Computed values

Q: What does r2SCAN+rVV10 give for the reaction PH2* → PH* + H* (decomposition of an adsorbed fragment; the group's H moves to a surface C atom that is bonded to its site) at two bonded surface atoms (C-PH2 and bare C) on otherwise H-covered diamond(110) (1.07 nm² cell)?
A: The length of the new H-C bond in the product is 1.09 Å.